First-principles data

* Ni(CH3CH(CH3)NC(CH3)NC(CH3)CH3) adsorbed on Al-terminated Ni2Al3(10-11): rev-vdW-DF2 (remark: this method missed its lab check) formation energy (against Ni(s), CH4(g), NH3(g) and H2(g)) 4.58 eV
* AlF2 adsorbed on an aluminum-terminated Al3Ta(110) slab precovered with 8.6 carbon atoms per nm², in-plane cell area 1.4 nm²: RPBE//rev-vdW-DF2 (remark: the same calculation in rev-vdW-DF2 missed its lab check on clean surfaces; the surface itself rearranges; the layer rearranges into a lower form than its reference; the layer has a lower arrangement that the search missed; may include a further rebuilding of the surface) formation energy (against Al(s), HF(g) and H2(g)) -3.84 eV
* Ni(CH3CH(CH2)CH3)Cl adsorbed on Al-terminated NiAl(100): RPBE//rev-vdW-DF2 (remark: the same calculation in rev-vdW-DF2 missed its lab check) formation energy (against Ni(s), CH4(g), HCl(g) and H2(g)) 1.04 eV
* SiH3SiH2 adsorbed on a silicon-terminated CoSi2(111) slab precovered with 5.4 cobalt atoms per nm², in-plane cell area 1.12 nm²: optB88-vdW//rev-vdW-DF2 (remark: the same calculation in rev-vdW-DF2 missed its lab check on clean surfaces) formation energy (against SiH4(g) and H2(g)) -2.64 eV
* Ga vacancy near the interface of SiO2 on the polar faces of GaN, d = 6.0 Å into GaN from interface 1, the (0001) (Ga-polar) face of GaN against SiO2, 4-fold N coordination, Fermi level at the GaN valence-band maximum, vs. α-Ga: hybrid DFT (HSE06) (remark: one site in one model; the defect moves or rebonds away from this site; not converged with the cell's size; an unsure charge correction; a hybrid's energy for a metal is a doubtful reference; not checked against measurements) formation energy (charge +4) 4.19 eV, formation energy (charge +3) 4.49 eV
* CHC(O)CCHO on the (100) surface of iridium: RPBE//rev-vdW-DF2 (remark: the same calculation in rev-vdW-DF2 missed its lab check) formation energy (against CH4(g), H2O(g) and H2(g)) 5.89 eV
* interstitial O in amorphous In-Zn oxide (In:Zn = 5:1), at a site where it rests at charge 0 as a peroxide ion, with O bonded to In at 2.12 Å, In at 2.19 Å, and O bonded to In at 2.18 Å, In at 2.42 Å, Fermi level at the conduction band minimum, against ½O2: HSE06 (relaxed in HSE06) (remark: a learned potential made the glass; not checked against measurements, and a related check on crystals missed; one site in one model) formation energy (charge -2) 0.03 eV
* NH2 on Mo(321) precovered with 1.2 ethylbenzene molecules per nm², 1.67 nm² cell, PhEt: ethylbenzene: r2SCAN+rVV10//rev-vdW-DF2 (remark: the same calculation in rev-vdW-DF2 missed its lab check on clean surfaces) formation energy (against NH3(g) and H2(g)) -1.81 eV
* interstitial In near the interface of amorphous HfO2 on amorphous In3GaZn2O8, 0.5 Å into the amorphous HfO2 from interface 1, bonded to 5 O at charge +3, bonded to 5 O + 1 Zn at charge +1, Fermi level at the VBM of amorphous In3GaZn2O8, against tetragonal In: HISS (remark: one site in one model; includes a wider rearrangement of the stack; not converged with the cell's size; a hybrid's energy for a metal is a doubtful reference; not checked against measurements) formation energy (charge +1) -0.62 eV
* CH3CH2C bound to the Si-terminated (210) face of HfSi (unit cell with b < c < a): RPBE//rev-vdW-DF2 (remark: the same calculation in rev-vdW-DF2 missed its lab check) formation energy (against CH4(g) and H2(g)) 3.18 eV
* an O vacancy in amorphous In-Ga-Sn-Zn oxide (In:Ga:Sn:Zn = 2:1:1:2), mean over sites, Fermi level at the conduction band minimum, against ½O2: HISS (remark: a learned potential made the glass; not checked against measurements) formation energy (charge +2) 3.87 eV
* interstitial C near the interface of Al2O3 on 4H-SiC(0001), 0.7 Å into the amorphous Al2O3 from interface 1, the Si face, (0001), of 4H-SiC against Al2O3, bonded to 1 C + 3 Si at charge +2, bonded to 4 Si at charge -2, Fermi level at the VBM of 4H-SiC, against graphite: DFT (r2SCAN) (remark: one site in one model; the defect moves or rebonds away from this site; not checked against measurements) formation energy (charge 0) 4.87 eV
* interstitially incorporated O2 molecule in amorphous indium-gallium oxide (In:Ga molar ratio of 3:1), void-adjacent site average, E_F = E_CBM, vs. O2(g): DD-PBE0 (remark: a learned potential made the glass; not checked against measurements, and a related check on crystals missed; without dispersion) formation energy (charge 0) 1.49 eV, formation energy (charge -1) 0.59 eV, formation energy (charge -2) 0.13 eV
* near-interface H interstitial in SiO2/Ge(001), 2.4 Å into the amorphous SiO2 from interface 2, bonded to 1 O at charge +1, bonded to 1 H at charge -1, Fermi level at the VBM of Ge, against H2 molecules: DFT (r2SCAN) (remark: one site in one model; its depth differs with its charge; not checked against measurements) formation energy (charge +1) 0.12 eV
* N adatom on the Rh(111) surface with an initial CH2CHCH2 areal density of 3.0 nm⁻², in-plane cell area 1.01 nm²: RPBE//rev-vdW-DF2 (remark: the same calculation in rev-vdW-DF2 missed its lab check on clean surfaces) formation energy (against NH3(g) and H2(g)) 0.98 eV, change in adsorption energy from the clean surface (positive if weaker) 0.21 eV
* interstitial O2 in a-InGaZnO with In:Ga:Zn = 1:4:1, adjacent to a void, where the 0 charge state is a spin-triplet O2 molecule with one O coordinated to no cation and the other to In at 2.50 Å, Fermi energy at the conduction band edge, with respect to gaseous O2: HSE06 (relaxed in HSE06) (remark: a learned potential made the glass; not checked against measurements, and a related check on crystals missed; without dispersion; one site in one model) formation energy (charge 0) 1.46 eV, formation energy (charge -1) 0.43 eV, formation energy (charge -2) -0.43 eV
* Pt(C2H5)F5 on the (111) surface of platinum: rev-vdW-DF2 (remark: this method missed its lab check) formation energy (against Pt(s), CH4(g), HF(g) and H2(g)) 4.82 eV
* C on Si's site near the interface of SiO2 on 4H-SiC(1-100), 0.3 Å into the 4H-SiC from interface 2, at a site bonded to 3 C + 1 O, Fermi level at the VBM of 4H-SiC, against graphite and Si: hybrid DFT (HSE06) (remark: one site in one model; includes a wider rearrangement of the stack; not checked against measurements) formation energy (charge +2) 4.07 eV
* H_i near the interfaces of the ZrO2/SiO2/Si(001) stack, 4.9 Å into the amorphous ZrO2 from interface 2, the first interface of SiO2 with ZrO2, bonded to 1 O at charge +1, bonded to 3 Zr at charge -1, Fermi level at the VBM of Si, against H2 molecules: hybrid DFT (HSE06) (remark: one site in one model; not checked against measurements) formation energy (charge +1) 0.17 eV, formation energy (charge -1) 0.76 eV
* H_i near the a-La2O3/a-HfO2 interface, in a-HfO2 3.8 Å from interface 1, bound to 1 O at charge +1, to 2 Hf + 2 La at charge -1, Fermi energy at the a-La2O3 valence-band edge, against the isolated H2 molecule: DFT (r2SCAN) (remark: one site in one model; its depth differs with its charge; not checked against measurements) formation energy (charge +1) -1.63 eV, formation energy (charge -1) 3.03 eV
* interstitial H near the interface of Si3N4 on the polar faces of GaN, 3.7 Å into the GaN from interface 1, the Ga face, (0001), of GaN against Si3N4, bonded to 1 N at charge +1, bonded to 2 Ga at charge -1, Fermi level at the VBM of GaN, against H2 molecules: hybrid DFT (HSE06) (remark: one site in one model; the H stays a proton, with its electrons on the stack's own atoms; not checked against measurements) formation energy (charge 0) 2.50 eV
* H_i near the a-La2O3/a-SiO2 interface, distance to interface 1 = 4.0 Å, in a-La2O3, CN(O) = 1 at q = +2, CN(La) = 2 at q = -1, E_F - E_VBM(a-La2O3) = 0, μ referenced to H2 molecules: HISS (remark: one site in one model; not checked against measurements) formation energy (charge +1) -3.94 eV
* interstitial O near the interface of amorphous Al2O3 on amorphous InGa3Zn2O8, 5.8 Å into the amorphous InGa3Zn2O8 from interface 1, bonded to 1 O at charge +2, bonded to 1 Ga + 2 In + 1 Zn at charge -2, Fermi level at the VBM of amorphous InGa3Zn2O8, against O2 molecules: HISS (remark: one site in one model; not checked against measurements) formation energy (charge +2) -2.04 eV, formation energy (charge +1) -0.76 eV
* near-interfacial O_i defect in the a-SiO2/single-layer MoS2 heterostructure, 0.1 Å into the monolayer MoS2 from interface 1, bonded to 1 S at charge 0, bonded to 1 S at charge -2, Fermi level at the VBM of monolayer MoS2, against O2 molecules: r2SCAN+rVV10 (remark: one site in one model; includes a wider rearrangement of the stack; not converged with the cell's size; not checked against measurements) formation energy (charge -2) 3.20 eV